Computed values

SevenNet-0 (machine-learned potential) run on NiV2Si2 [P4/mbm] finished: Hill shear modulus = 71.16 GPa, aggregate Young's modulus Y (VRH) = 191.7 GPa, single-crystal elastic constant C11 = 314.2 GPa, single-crystal elastic constant C12 = 177.5 GPa, single-crystal elastic constant C13 = 177.7 GPa, single-crystal elastic constant C33 = 223.4 GPa
PET-OMat-S (machine-learned potential) run on Sc2FeGaC [P4/mmm, #123] (remark: without LO-TO splitting) finished: highest-frequency Γ mode without LO–TO splitting = 800 cm^-1
DFT (PBEsol) run on LaMg2Si2 [P-3m1, #164] finished: formation energy = -0.32 eV/atom
PET-OMat-S (machine-learned potential) run on HgAsN [P3m1, #156] (remark: doubtful: it relaxed to a cell whose proportions differ from the given one's by over 8%) finished: cell volume per atom = 20.6 A^3/atom
PET-OMat-S+D3(BJ) (machine-learned potential) run on hexachlorobenzene (C6Cl6) finished: cell volume per atom = 18.8 A^3/atom
r²SCAN+rVV10 run on Ta2W6NbCo [Amm2, #38] finished: mean density of states in a window of roughly ±0.2 eV centred on EF = 0.489 states/eV per atom, spin polarization near the Fermi level = 10.46 %, largest local spin magnetic moment μ_spin = 1.790 μB
MACE-MPA-0 (machine-learned potential) run on RuPt8 [I4/mmm, #139] finished: K0 = 256 GPa
GLLB-SC run on C4Br4S3 [P-1], at 2 GPa (remark: doubtful) finished: orientationally averaged effective hole mass (harmonic average) = 2.890 m_e
DFT (PBEsol) run on Mg2Cd4Se5S [P1, #1] finished: formation energy = -0.80 eV/atom
DFT (r2SCAN) run on BaCrPO6 [P312, #149], at the lattice parameters of BaMoPO6 finished: Hill shear modulus = 47.68 GPa, aggregate Young's modulus Y (VRH) = 121.3 GPa, single-crystal elastic constant C11 = 218.3 GPa, single-crystal elastic constant C12 = 90.02 GPa, single-crystal elastic constant C13 = 31.70 GPa, single-crystal elastic constant C33 = 115.6 GPa
DFT (r2SCAN) run on AuCo2Sn2 [Pmma], on the lattice of CuCo2Sn2 finished: mean density of states in a window of roughly ±0.2 eV centred on EF = 0.434 states/eV per atom, spin polarization near the Fermi level = -7.56 %, largest local spin magnetic moment μ_spin = 0.767 μB
PBEsol+DMFT run on CoPtAl2 [P2_1, #4] finished: largest paramagnetic-state d-shell local moment at long times = 0.424 μB, max. d-shell μ_inst = 1.386 μB, quasiparticle mass renormalisation = 1.574
DFT (PBEsol) run on Pt2NiSi3 [R3m, #160] finished: calculated band gap = 0.00 eV
DFT (PBEsol) run on Ag3ClI2 [Imm2, #44] finished: cell volume per atom = 30.8 A^3/atom
r²SCAN+rVV10 run on Y2Ge3Si2 [C2/m, #12] finished: formation energy = -0.48 eV/atom
DFT (LDA) run on MgY [Pm-3m, #221], at the lattice parameters of MgLa finished: K0 = 30 GPa [measured: unstrained MgY (Pm-3m): bulk modulus = 42 GPa (Voigt average from measured stiffnesses)]
WC run on TiNbMo6 [P4/mmm, #123] (remark: doubtful: it includes the strain energy of another functional's geometry) finished: formation energy = -0.11 eV/atom
DFT (LDA) run on C6H5NO3 [P21/m], at 4 GPa finished: effective mass of electrons = 1.56 m_e
DFT (r2SCAN) run on CoPt5 [C2/m], at 16 GPa finished: mean density of states in a window of roughly ±0.2 eV centred on EF = 0.976 states/eV per atom, spin polarization near the Fermi level = -25.64 %, Hill shear modulus = 104.1 GPa, aggregate Young's modulus Y (VRH) = 282.9 GPa, largest local spin magnetic moment μ_spin = 2.219 μB, VRH Poisson's ratio = 0.358
DFT (r2SCAN) run on SbGaH6 [Fm-3m, #225] finished: mean density of states in a window of roughly ±0.2 eV centred on EF = 0.109 states/eV per atom
SCAN run on GaBN2 [P3m1, #156], -2% equibiaxial strain in (0001) finished: cell volume per atom = 8.5 A^3/atom
DFT (r2SCAN) run on Ti5WMn4 [P4/mmm], at 4 GPa finished: mean density of states in a window of roughly ±0.2 eV centred on EF = 1.072 states/eV per atom
MGGAC run on CsInTlBi [R3m, #160] finished: calculated band gap = 0.00 eV
SevenNet-l3i5 (machine-learned potential) run on Ru6CoNi3 [P4mm, #99] finished: single-crystal elastic constant C44 = 113.7 GPa, VRH Poisson's ratio = 0.343, polycrystalline longitudinal elastic wave velocity vl = 5.630 km/s, S-wave velocity of the polycrystalline material = 2.754 km/s, θD from the mean sound velocity = 393.1 K